Task: estimate the r2SCAN result for an In atom (bonded to 5 O and 1 H; to 6 O without the defect; 2.28 Å from the defect) at an O vacancy holding one H (charge +1; as H on metal; the missing O was bonded to 2 In and 1 Ga; nearest metals Ga at 1.7 Å, In at 2.2 Å, In at 2.3 Å, In at 3.6 Å and In at 3.7 Å) in a-In-Ga-O (cation ratio In:Ga = 1:1) (remark: not checked against measurements; a learned potential made the glass; without the cell's charged background, about 0.2 eV higher per unit of positive charge; with the core hole its sign may differ).
Answer: initial-state In 1s binding-energy shift (relative to its element's mean in the defect-free film) 0.75 eV and initial-state In 1s binding-energy shift (relative to the same atom without the defect) 0.60 eV

Q: What does r2SCAN give for an In atom (bonded to 6 O; to 5 O without the defect; 2.89 Å from the defect) at interstitial H (charge -1; as a hydroxyl; nearest metals Ga at 2.3 Å, In at 2.8 Å, In at 2.8 Å, In at 2.9 Å and Ga at 2.9 Å) in a-InGaZnO (In:Ga:Zn = 2:3:1) (remark: not checked against measurements; a learned potential made the glass; metals trap two of the electrons, and in HSE06 such forms are almost never as stable as charge +1; includes a lasting rearrangement of the glass; without the cell's charged background, about 0.2 eV higher per unit of positive charge; with the core hole its sign may differ)?
A: The initial-state In 1s binding-energy shift (relative to its element's mean in the defect-free film) is 0.11 eV and the initial-state In 1s binding-energy shift (relative to the same atom without the defect) is -0.08 eV.

Task: estimate the r2SCAN result for an In atom (bonded to 5 O; to 6 O without the defect; 2.45 Å from the defect) at an O vacancy holding two H (charge +2; as one H on metal and a hydroxyl; the missing O was bonded to 4 In; nearest metals In at 1.9 Å, In at 2.0 Å, In at 2.4 Å, In at 2.6 Å and In at 3.3 Å) in a-In-Zn-O (cation ratio In:Zn = 2:1) (remark: not checked against measurements; a learned potential made the glass; includes a lasting rearrangement of the glass; without the cell's charged background, about 0.2 eV higher per unit of positive charge; with the core hole its sign may differ).
Answer: initial-state In 1s binding-energy shift (relative to its element's mean in the defect-free film) 0.24 eV and initial-state In 1s binding-energy shift (relative to the same atom without the defect) 0.29 eV

Task: estimate the r2SCAN result for an In atom (bonded to 5 O; 3.84 Å from the defect) at an O vacancy holding one H (charge +1; as H on metal; the missing O was bonded to 4 Zn; nearest metals Zn at 1.9 Å, Zn at 1.9 Å, Zn at 1.9 Å, Zn at 2.2 Å and Ga at 3.4 Å) in a-InGaZnO (In:Ga:Zn = 5:1:6) (remark: not checked against measurements; a learned potential made the glass; without the cell's charged background, about 0.2 eV higher per unit of positive charge; with the core hole its sign may differ).
Answer: initial-state In 1s binding-energy shift (relative to its element's mean in the defect-free film) 0.45 eV and initial-state In 1s binding-energy shift (relative to the same atom without the defect) 0.03 eV

Task: estimate the r2SCAN result for an In atom (bonded to 6 O; 3.76 Å from the defect) at interstitial H (charge -1; as a hydroxyl; nearest metals Ga at 2.2 Å, Zn at 2.3 Å, In at 2.4 Å, In at 3.0 Å and In at 3.0 Å) in a-InGaZnO (In:Ga:Zn = 2:1:1) (remark: not checked against measurements; a learned potential made the glass; it may ionize in a larger cell; metals trap two of the electrons, and in HSE06 such forms are almost never as stable as charge +1; without the cell's charged background, about 0.2 eV higher per unit of positive charge; with the core hole its sign may differ).
Answer: initial-state In 1s binding-energy shift (relative to its element's mean in the defect-free film) -0.22 eV and initial-state In 1s binding-energy shift (relative to the same atom without the defect) 0.05 eV

Q: What does r2SCAN give for an In atom (with a share of the trapped electrons; neighbours O at 2.14, 2.22, 2.27, 2.42 and 2.45 Å; nearest metal Zn at 3.02 Å; 3.4 Å from the defect) at an O vacancy holding one H (charge -1; as H on metal; the missing O was bonded to 2 In, 1 Ga and 1 Zn; nearest metals Zn at 1.9 Å, In at 2.3 Å, In at 2.3 Å, Ga at 2.5 Å and In at 3.4 Å) in amorphous In-Ga-Zn oxide (In:Ga:Zn = 1:2:1) (remark: not checked against measurements; a learned potential made the glass; it may ionize in a larger cell; metals trap two of the electrons, and in HSE06 such forms are almost never as stable as charge +1; without the cell's charged background, about 0.2 eV higher per unit of positive charge; with the core hole its sign may differ)?
A: The initial-state In 1s binding-energy shift (relative to its element's mean in the defect-free film) is -0.08 eV and the initial-state In 1s binding-energy shift (relative to the same atom without the defect) is -0.22 eV.

Q: What does r2SCAN give for an In atom (bonded to 4 O; to 5 O without the defect; 2.54 Å from the defect) at an O vacancy (charge +2; the missing O was bonded to 3 In; nearest metals In at 2.4 Å, In at 2.5 Å, In at 3.0 Å, Zn at 3.1 Å and In at 3.2 Å) in a-InGaZnO (In:Ga:Zn = 3:1:1) (remark: not checked against measurements; a learned potential made the glass; without the cell's charged background, about 0.2 eV higher per unit of positive charge; with the core hole its sign may differ)?
A: The initial-state In 1s binding-energy shift (relative to its element's mean in the defect-free film) is 0.17 eV and the initial-state In 1s binding-energy shift (relative to the same atom without the defect) is 0.43 eV.

Q: What does r2SCAN give for an In atom (bonded to 6 O; 3.31 Å from the defect) at an O vacancy holding two H (charge 0; as two H on metals; the missing O was bonded to 3 In; nearest metals In at 2.0 Å, In at 2.1 Å, In at 2.2 Å, In at 3.3 Å and Zn at 3.3 Å) in amorphous In-Zn oxide (In:Zn = 5:1) (remark: not checked against measurements; a learned potential made the glass; with the core hole its sign may differ)?
A: The initial-state In 1s binding-energy shift (relative to its element's mean in the defect-free film) is 0.00 eV and the initial-state In 1s binding-energy shift (relative to the same atom without the defect) is 0.04 eV.

Task: estimate the r2SCAN result for an In atom (bonded to 5 O and 1 H; to 6 O without the defect; 2.24 Å from the defect) at an O vacancy holding one H (charge +1; as H on metal; the missing O was bonded to 3 In and 1 Zn; nearest metals Zn at 1.9 Å, In at 2.1 Å, In at 2.2 Å, In at 2.8 Å and Zn at 3.0 Å) in a-InGaZnO (In:Ga:Zn = 5:1:3) (remark: not checked against measurements; a learned potential made the glass; without the cell's charged background, about 0.2 eV higher per unit of positive charge; with the core hole its sign may differ).
Answer: initial-state In 1s binding-energy shift (relative to its element's mean in the defect-free film) -0.10 eV and initial-state In 1s binding-energy shift (relative to the same atom without the defect) 0.31 eV

Q: What does r2SCAN give for an In atom (bonded to 5 O; 2.76 Å from the defect) at an O vacancy (charge +2; the missing O was bonded to 4 In; nearest metals In at 2.2 Å, In at 2.3 Å, In at 2.4 Å, In at 2.8 Å and Zn at 3.2 Å) in a-In-Zn-O (cation ratio In:Zn = 1:1) (remark: not checked against measurements; a learned potential made the glass; without the cell's charged background, about 0.2 eV higher per unit of positive charge; with the core hole its sign may differ)?
A: The initial-state In 1s binding-energy shift (relative to its element's mean in the defect-free film) is 0.67 eV and the initial-state In 1s binding-energy shift (relative to the same atom without the defect) is 0.07 eV.

Task: estimate the r2SCAN result for an In atom (neighbours O at 2.13, 2.14, 2.15, 2.16, 2.21 and 2.29 Å; nearest metal Zn at 3.04 Å) in amorphous In-Zn oxide (In:Zn = 1:5) (defect-free, quenched sample 5) (remark: not checked against measurements; a learned potential made the glass).
Answer: initial-state In 1s binding-energy shift (relative to its element's mean in the defect-free film) -0.42 eV

Q: What does r2SCAN give for an In atom (bonded to 5 O and 1 H; to 6 O without the defect; 2.37 Å from the defect) at an O vacancy holding two H (charge +2; as one H on metal and a hydroxyl; the missing O was bonded to 2 In and 2 Zn; nearest metals Zn at 1.9 Å, In at 2.2 Å, In at 2.5 Å, Zn at 2.6 Å and Ga at 3.3 Å) in a-InGaZnO (In:Ga:Zn = 1:1:2) (remark: not checked against measurements; a learned potential made the glass; without the cell's charged background, about 0.2 eV higher per unit of positive charge; with the core hole its sign may differ)?
A: The initial-state In 1s binding-energy shift (relative to its element's mean in the defect-free film) is 0.44 eV and the initial-state In 1s binding-energy shift (relative to the same atom without the defect) is 0.34 eV.

Q: What does r2SCAN give for an In atom (bonded to 6 O; 3.96 Å from the defect) at interstitial H (charge +1; as a hydroxyl; nearest metals Ga at 2.4 Å, In at 2.7 Å, Ga at 3.0 Å, Zn at 3.1 Å and Ga at 3.4 Å) in a-InGaZnO (In:Ga:Zn = 1:4:1) (remark: not checked against measurements; a learned potential made the glass; without the cell's charged background, about 0.2 eV higher per unit of positive charge; with the core hole its sign may differ)?
A: The initial-state In 1s binding-energy shift (relative to its element's mean in the defect-free film) is -0.25 eV and the initial-state In 1s binding-energy shift (relative to the same atom without the defect) is 0.09 eV.

Q: What does r2SCAN give for an In atom (bonded to 5 O; 3.45 Å from the defect) at an O vacancy (charge +2; the missing O was bonded to 2 In and 1 Ga; nearest metals Ga at 2.1 Å, In at 2.4 Å, In at 2.4 Å, Zn at 2.9 Å and In at 3.5 Å) in a-InGaZnO (In:Ga:Zn = 10:1:1) (remark: not checked against measurements; a learned potential made the glass; without the cell's charged background, about 0.2 eV higher per unit of positive charge; with the core hole its sign may differ)?
A: The initial-state In 1s binding-energy shift (relative to its element's mean in the defect-free film) is -0.33 eV and the initial-state In 1s binding-energy shift (relative to the same atom without the defect) is -0.10 eV.

Q: What does r2SCAN give for an In atom (neighbours O at 2.05, 2.11, 2.16 and 2.19 Å; H at 1.88 Å; nearest metal In at 3.25 Å; 1.88 Å from the defect) at interstitial H (charge -1; as H on metal; nearest metals In at 1.9 Å, In at 2.7 Å, In at 2.9 Å, In at 3.1 Å and In at 3.2 Å) in amorphous In2O3 (remark: not checked against measurements; a learned potential made the glass; usually not the lowest form at this charge; without the cell's charged background, about 0.2 eV higher per unit of positive charge; with the core hole its sign may differ)?
A: The initial-state In 1s binding-energy shift (relative to its element's mean in the defect-free film) is -0.24 eV and the initial-state In 1s binding-energy shift (relative to the same atom without the defect) is -0.25 eV.

Task: estimate the r2SCAN result for an In atom (bonded to 5 O; 3.59 Å from the defect) at interstitial H (charge -1; as a hydroxyl; nearest metals In at 2.6 Å, Ga at 2.7 Å, In at 2.8 Å, Ga at 2.8 Å and In at 2.8 Å) in a-InGaZnO (In:Ga:Zn = 2:2:1) (remark: not checked against measurements; a learned potential made the glass; metals trap two of the electrons, and in HSE06 such forms are almost never as stable as charge +1; includes a lasting rearrangement of the glass; without the cell's charged background, about 0.2 eV higher per unit of positive charge; with the core hole its sign may differ).
Answer: initial-state In 1s binding-energy shift (relative to its element's mean in the defect-free film) -0.22 eV and initial-state In 1s binding-energy shift (relative to the same atom without the defect) -0.49 eV

Q: What does r2SCAN give for an In atom (bonded to 6 O; 3.28 Å from the defect) at interstitial H (charge -1; as a hydroxyl; nearest metals Ga at 2.3 Å, Ga at 2.4 Å, In at 2.8 Å, In at 3.0 Å and In at 3.1 Å) in a-In-Ga-O (cation ratio In:Ga = 3:1) (remark: not checked against measurements; a learned potential made the glass; it may ionize in a larger cell; metals trap two of the electrons, and in HSE06 such forms are almost never as stable as charge +1; without the cell's charged background, about 0.2 eV higher per unit of positive charge; with the core hole its sign may differ)?
A: The initial-state In 1s binding-energy shift (relative to its element's mean in the defect-free film) is 0.04 eV and the initial-state In 1s binding-energy shift (relative to the same atom without the defect) is -0.05 eV.

Task: estimate the r2SCAN result for an In atom (with a share of the trapped electrons; neighbours O at 2.10, 2.18, 2.21 and 2.39 Å; nearest metal In at 2.92 Å; 1.88 Å from the defect) at an O vacancy (charge 0; the missing O was bonded to 4 In; nearest metals In at 1.9 Å, In at 2.2 Å, In at 2.3 Å, In at 2.7 Å and In at 3.9 Å) in amorphous In-Ga-Zn oxide (In:Ga:Zn = 4:1:1) (remark: not checked against measurements; a learned potential made the glass; with the core hole its sign may differ).
Answer: initial-state In 1s binding-energy shift (relative to its element's mean in the defect-free film) 0.47 eV and initial-state In 1s binding-energy shift (relative to the same atom without the defect) 0.24 eV

Q: What does r2SCAN give for an In atom (bonded to 5 O; 2.53 Å from the defect) at interstitial H (charge +1; as a hydroxyl; nearest metals Ga at 2.4 Å, In at 2.5 Å, In at 2.8 Å, In at 2.9 Å and In at 3.0 Å) in a-InGaZnO (In:Ga:Zn = 3:2:1) (remark: not checked against measurements; a learned potential made the glass; without the cell's charged background, about 0.2 eV higher per unit of positive charge; with the core hole its sign may differ)?
A: The initial-state In 1s binding-energy shift (relative to its element's mean in the defect-free film) is 0.35 eV and the initial-state In 1s binding-energy shift (relative to the same atom without the defect) is 0.46 eV.

Task: estimate the r2SCAN result for an In atom (with a share of the trapped electrons; neighbours O at 2.10, 2.16 and 2.24 Å; nearest metal Ga at 2.64 Å; 1.35 Å from the defect) at an O vacancy (charge 0; the missing O was bonded to 1 In and 2 Ga; nearest metals In at 1.4 Å, Ga at 1.5 Å, Ga at 2.5 Å, In at 3.4 Å and Ga at 3.6 Å) in a-In-Ga-O (cation ratio In:Ga = 1:5) (remark: not checked against measurements; a learned potential made the glass; with the core hole its sign may differ).
Answer: initial-state In 1s binding-energy shift (relative to its element's mean in the defect-free film) 0.48 eV and initial-state In 1s binding-energy shift (relative to the same atom without the defect) 0.45 eV

Q: What does r2SCAN give for an In atom (bonded to 6 O; 2.73 Å from the defect) at an O vacancy holding two H (charge +2; as one H on metal and a hydroxyl; the missing O was bonded to 1 In and 3 Zn; nearest metals In at 1.9 Å, Zn at 2.2 Å, Zn at 2.2 Å, Zn at 2.3 Å and In at 3.3 Å) in a-In-Zn-O (cation ratio In:Zn = 1:3) (remark: not checked against measurements; a learned potential made the glass; without the cell's charged background, about 0.2 eV higher per unit of positive charge; with the core hole its sign may differ)?
A: The initial-state In 1s binding-energy shift (relative to its element's mean in the defect-free film) is -0.12 eV and the initial-state In 1s binding-energy shift (relative to the same atom without the defect) is 0.58 eV.

Task: estimate the r2SCAN result for an In atom (bonded to 5 O; 3.61 Å from the defect) at an O vacancy with one H 2.8 Å away (charge -1; as H on metal; the missing O was bonded to 2 Ga and 2 Zn; the metals nearest to the vacant site are Ga at 1.5 Å, Ga at 1.6 Å, Zn at 2.5 Å, Zn at 2.8 Å and Ga at 3.6 Å) in low-density amorphous structure of InGaZnO$_{4}$ at 5.24 grams per cubic centimetre (remark: not checked against measurements; a learned potential made the glass; metals trap two of the electrons, and in HSE06 such forms are almost never as stable as charge +1; without the cell's charged background, about 0.2 eV higher per unit of positive charge; with the core hole its sign may differ).
Answer: initial-state In 1s binding-energy shift (relative to its element's mean in the defect-free film) -0.38 eV and initial-state In 1s binding-energy shift (relative to the same atom without the defect) -0.17 eV

Q: What does r2SCAN give for an In atom (bonded to 6 O; 3.85 Å from the defect) at an O vacancy with one H 2.0 Å away (charge -1; as H on metal; the missing O was bonded to 3 In; the metals nearest to the vacant site are In at 1.7 Å, In at 1.7 Å, In at 2.2 Å, Ga at 3.6 Å and Ga at 3.6 Å) in a-InGaZnO (In:Ga:Zn = 3:1:2) (remark: not checked against measurements; a learned potential made the glass; metals trap two of the electrons, and in HSE06 such forms are almost never as stable as charge +1; without the cell's charged background, about 0.2 eV higher per unit of positive charge; with the core hole its sign may differ)?
A: The initial-state In 1s binding-energy shift (relative to its element's mean in the defect-free film) is 0.08 eV and the initial-state In 1s binding-energy shift (relative to the same atom without the defect) is 0.05 eV.

Q: What does r2SCAN give for an In atom (bonded to 5 O; 3.18 Å from the defect) at interstitial H (charge -1; as a hydroxyl; nearest metals Zn at 2.5 Å, Zn at 2.6 Å, In at 2.7 Å, In at 2.8 Å and In at 3.1 Å) in a-InGaZnO (In:Ga:Zn = 1:3:6) (remark: not checked against measurements; a learned potential made the glass; metals trap two of the electrons, and in HSE06 such forms are almost never as stable as charge +1; without the cell's charged background, about 0.2 eV higher per unit of positive charge; with the core hole its sign may differ)?
A: The initial-state In 1s binding-energy shift (relative to its element's mean in the defect-free film) is 0.25 eV and the initial-state In 1s binding-energy shift (relative to the same atom without the defect) is -0.03 eV.

Q: What does r2SCAN give for an In atom (bonded to 5 O; to 6 O without the defect; 2.57 Å from the defect) at an O vacancy holding two H (charge +2; as one H on metal and a hydroxyl; the missing O was bonded to 2 In and 2 Ga; nearest metals Ga at 1.8 Å, Ga at 1.9 Å, In at 2.7 Å, In at 3.2 Å and Ga at 3.5 Å) in amorphous In-Ga oxide (In:Ga = 2:1) (remark: not checked against measurements; a learned potential made the glass; includes a lasting rearrangement of the glass; without the cell's charged background, about 0.2 eV higher per unit of positive charge; with the core hole its sign may differ)?
A: The initial-state In 1s binding-energy shift (relative to its element's mean in the defect-free film) is 0.27 eV and the initial-state In 1s binding-energy shift (relative to the same atom without the defect) is 0.23 eV.

Task: estimate the r2SCAN result for an In atom (bonded to 5 O; 3.41 Å from the defect) at interstitial H (charge -1; as H on metal; nearest metals Zn at 1.6 Å, In at 1.8 Å, Zn at 2.3 Å, Zn at 3.3 Å and In at 3.4 Å) in a-In-Zn-O (cation ratio In:Zn = 1:2) (remark: not checked against measurements; a learned potential made the glass; usually not the lowest form at this charge; without the cell's charged background, about 0.2 eV higher per unit of positive charge; with the core hole its sign may differ).
Answer: initial-state In 1s binding-energy shift (relative to its element's mean in the defect-free film) 0.07 eV and initial-state In 1s binding-energy shift (relative to the same atom without the defect) 0.04 eV

Task: estimate the r2SCAN result for an In atom (with a share of the trapped electrons; neighbours O at 2.13, 2.23, 2.25 and 2.27 Å; nearest metal Zn at 2.78 Å; 1.54 Å from the defect) at an O vacancy with one H 2.2 Å away (charge -1; as H on metal; the missing O was bonded to 2 In and 2 Ga; the metals nearest to the vacant site are In at 1.5 Å, Zn at 1.7 Å, In at 2.3 Å, Ga at 2.8 Å and Ga at 3.7 Å) in a-InGaZnO (In:Ga:Zn = 4:2:3) (remark: not checked against measurements; a learned potential made the glass; metals trap two of the electrons, and in HSE06 such forms are almost never as stable as charge +1; without the cell's charged background, about 0.2 eV higher per unit of positive charge; with the core hole its sign may differ).
Answer: initial-state In 1s binding-energy shift (relative to its element's mean in the defect-free film) 0.60 eV and initial-state In 1s binding-energy shift (relative to the same atom without the defect) 0.59 eV

Task: estimate the r2SCAN result for an In atom (bonded to 5 O; to 4 O without the defect; 3.63 Å from the defect) at an O vacancy (charge +2; the missing O was bonded to 2 In and 1 Zn; nearest metals In at 2.2 Å, In at 2.3 Å, Zn at 2.5 Å, Zn at 2.9 Å and Ga at 3.5 Å) in amorphous In-Ga-Zn oxide (In:Ga:Zn = 2:1:2) (remark: not checked against measurements; a learned potential made the glass; without the cell's charged background, about 0.2 eV higher per unit of positive charge; with the core hole its sign may differ).
Answer: initial-state In 1s binding-energy shift (relative to its element's mean in the defect-free film) -0.12 eV and initial-state In 1s binding-energy shift (relative to the same atom without the defect) 0.20 eV

Q: What does r2SCAN give for an In atom (bonded to 6 O; 2.86 Å from the defect) at interstitial H (charge -1; as a hydroxyl; nearest metals In at 2.3 Å, In at 2.5 Å, Zn at 2.5 Å, Zn at 2.6 Å and Zn at 2.7 Å) in a-InGaZnO (In:Ga:Zn = 2:1:3) (remark: not checked against measurements; a learned potential made the glass; metals trap two of the electrons, and in HSE06 such forms are almost never as stable as charge +1; without the cell's charged background, about 0.2 eV higher per unit of positive charge; with the core hole its sign may differ)?
A: The initial-state In 1s binding-energy shift (relative to its element's mean in the defect-free film) is -0.24 eV and the initial-state In 1s binding-energy shift (relative to the same atom without the defect) is 0.18 eV.